crystal	space group	system	functional	remark	result
CrN	I4/m	-	r2SCAN	-	density of states within about 0.2 eV of the Fermi level 0.781 states/eV per atom
SrAuZn2Sn	I4mm	-	r2SCAN	-	volume 22.6 Å³ per atom
ZrMoS2Te2	Cm	2D sheet, 2 layers	r²SCAN+D3(BJ)	-	mean distance to the nearest neighbour 2.563 Å; height between the outermost atoms 9.972 Å; mean spacing of the layers 6.535 Å
CdBiS2Cl	C2/m	-	PET-OMAD-S (machine-learned potential)	-	lowest optical phonon at the zone centre (negative if imaginary) 36.42 cm⁻¹
Rb2VSe5	C2	(001) surface, 14.8 Å film	HISS	not the ground state; doubtful: this k-mesh is coarse for a metal	electron affinity 4.32 eV
CrPt2Al	P4/mmm	-	r2SCAN	-	density of states within about 0.4 eV of the Fermi level 0.458 states/eV per atom; spin polarisation near the Fermi level 38.88 %; largest spin moment on one atom 3.505 μB
MoTe2	-	2D sheet	r2SCAN	-	electron affinity 3.93 eV
TiTaRuAl5	P4/mmm	-	HSE06	-	density of states within about 0.4 eV of the Fermi level 0.491 states/eV per atom
YNiB4	I4/mmm	Al_B (3-fold site), 1 in 16	r²SCAN+rVV10	-	density of states within about 0.4 eV of the Fermi level 0.254 states/eV per atom
NbRu3Co2Al4	P4mm	(110)-oriented surface, 8.5 Å film	HSE06	-	density of states within about 0.2 eV of the Fermi level 0.348 states/eV per atom
NiAu2Zn	P4mm	(110) surface, 6.0 Å film	r²SCAN+rVV10	-	density of states within about 0.2 eV of the Fermi level 0.469 states/eV per atom
LiAgCl2	P-4m2	neutral V_Cl, 32-atom cell, from the pure elements	r²SCAN+D4	doubtful: it includes the strain energy of another functional's geometry	formation energy 3.68 eV